Computed values

Task: estimate the RPBE result for Sr2ZrRuO6 (C2/m) (+3% uniaxial strain along [100]).
Answer: DOS within ~0.2 eV of E<sub>F</sub> 0.283 states/eV per atom, spin polarization around the Fermi energy -99.52 % and largest single-site spin moment (m<sub>max</sub>) 1.414 Bohr magnetons

Q: What does GGA-PBE give for CoCu (R-3m, no. 166)?
A: The DOS within ~0.2 eV of E<sub>F</sub> is 0.924 states/eV per atom, the mean magnitude of the group velocity on the Fermi surface is 3.623 10⁵ m/s, the spin polarization around the Fermi energy is -63.53 %, the largest single-site spin moment (m<sub>max</sub>) is 1.685 Bohr magnetons and the total energy with respect to the P-6m2 structure is -11.44 meV per atom.

Q: What does GGA-PBE give for ZrTiVN3 (P3m1) (-0.8% uniaxial strain along [1-100])?
A: The DOS within ~0.2 eV of E<sub>F</sub> is 0.515 states/eV per atom.

Q: What does rev-vdW-DF2 give for Cr<sub>2</sub>PtSe<sub>2</sub>Te<sub>4</sub> (P3m1, no. 156) (+3% (0001) biaxial strain)?
A: The DOS within ~0.2 eV of E<sub>F</sub> is 0.468 states/eV per atom, the spin polarization around the Fermi energy is 36.63 %, the largest single-site spin moment (m<sub>max</sub>) is 2.889 Bohr magnetons, the E<sub>strained</sub> − E<sub>unstrained</sub> is 13.35 meV per atom and the average in-plane stress (σ<sub>xx</sub> + σ<sub>yy</sub>)/2 (tensile > 0) is 2.842 GPa.

Task: estimate the WC result for AlGa<sub>3</sub>N<sub>3</sub>Sb (Pmm2, no. 25).
Answer: DOS within ~0.2 eV of E<sub>F</sub> 0.167 states/eV per atom

Q: What does TPSS give for RuFe3Pb4 (R3)?
A: The DOS within ~0.2 eV of E<sub>F</sub> is 0.554 states/eV per atom, the spin polarization around the Fermi energy is -28.52 % and the largest single-site spin moment (m<sub>max</sub>) is 2.496 Bohr magnetons.

Q: What does PBE+D3(BJ) give for β-lithium aluminide (Fd-3m, no. 227) (+3% axial strain in the [001] direction)?
A: The DOS within ~0.2 eV of E<sub>F</sub> is 0.166 states/eV per atom, the mean magnitude of the group velocity on the Fermi surface is 5.784 10⁵ m/s, the E<sub>strained</sub> − E<sub>unstrained</sub> is 1.788 meV per atom and the uniaxial stress (+ tensile, − compressive) is 1.391 GPa.

Task: estimate the DFT-LDA result for NbSe<sub>4</sub>W (P-6m2, no. 187) (+1.2% (0001) biaxial strain).
Answer: DOS within ~0.2 eV of E<sub>F</sub> 0.474 states/eV per atom

Q: What does r2SCAN+rVV10 give for vanadium monoxide (VO) (Pm-3m, no. 221) (in the unit cell of NbO)?
A: The DOS within ~0.2 eV of E<sub>F</sub> is 0.666 states/eV per atom, the spin polarization around the Fermi energy is 59.25 % and the largest single-site spin moment (m<sub>max</sub>) is 0.291 Bohr magnetons.

Q: What does DFT-LDA give for Cd2PbSnS4 (Cmmm)?
A: The DOS within ~0.2 eV of E<sub>F</sub> is 0.174 states/eV per atom.

Q: What does GGA-PBE give for beta-tin Si (I41/amd)?
A: The DOS within ~0.2 eV of E<sub>F</sub> is 0.345 states/eV per atom and the mean magnitude of the group velocity on the Fermi surface is 12.87 10⁵ m/s.

Q: What does DFT-LDA give for Co3NiSiGe (P3m1)?
A: The DOS within ~0.2 eV of E<sub>F</sub> is 0.935 states/eV per atom, the spin polarization around the Fermi energy is -4.08 % and the largest single-site spin moment (m<sub>max</sub>) is 0.169 Bohr magnetons.